cleavage of the Si–N bond of the silicon nitride cluster model Si(NH$_{2}$)$_{3}$-NH$_{2}$ by H$_{3}$PO$_{4}$ in aqueous solution, 1 further explicit water, etchant at 1 mol/L, associative path by DLPNO-CCSD(T)/CBS//B3LYP-D4 plus ωB97M-V/SMD solvation (remark: this method missed its lab check; ωB97M-V's Si-N barriers are far below those from measured etch rates) → activation free energy at 25 °C (largest rise from the reactants or any earlier minimum) 41.1 kJ mol⁻¹, log₁₀(k$_{TST}$/s⁻¹) per bond (25 °C, [etchant] = 1 M) 5.6